Task: estimate the r²SCAN+rVV10 result for a loss peak (mostly the bend of OH bonded to two Hf) in the infrared difference spectrum (after less before, reacting groups only, field normal to the surface, 20 cm-1 line width) of the step N-H* + MoO2Cl2 → N-MoO2Cl* + HCl on aminated monoclinic HfO2(001), with 3.8 bridging NH2 and 3.8 bridging OH per nm² (1.1 nm² cell) (remark: not checked against measurements; the product may have lower forms).
Answer: loss of infrared intensity per cell, expressed as that of a single line of equal height 1.0 km/mol

Q: What does r²SCAN+rVV10 give for a loss peak (mostly the symmetric C-H stretch of CH3 bonded to Si) in the infrared difference spectrum (after less before, reacting groups only, field normal to the surface, 20 cm-1 line width) of the step O-SiMe3* + Si2Cl6 → O-Si(SiCl3)Cl2* + SiMe3Cl (earlier: SiMe3(NMe2) binds at O-H and loses NMe2 as HNMe2; SiCl3 = trichlorosilyl) on OH-terminated α-cristobalite SiO₂(101) with 4.9 single Si-OH groups per nm² (1.6 nm² cell) (remark: not checked against measurements; the product may have lower forms)?
A: The loss of infrared intensity per cell, expressed as that of a single line of equal height is 2.1 km/mol.